Calculated properties

half-Heusler PtSnTi, (100) facet by r2SCAN+rVV10 -> surface energy 2.20 J/m2
MgOSc2 (space group No. 166) by r2SCAN meta-GGA -> phonon-limited resistivity at 300 K along the most conductive direction (r2SCAN) 46.08 μΩ·cm, ρ_max/ρ_min over crystal directions in r2SCAN 1.29, phonon-limited resistivity at 77 K from the Ziman formula (r2SCAN) 4.56 μΩ·cm, temperature coefficient of resistivity (TCR) due to electron-phonon scattering at 300 K, calculated with r2SCAN 0.406 % per K, Drude momentum relaxation time at T = 300 K calculated with r²SCAN 10.3 fs, r2SCAN plasma frequency 3.09 eV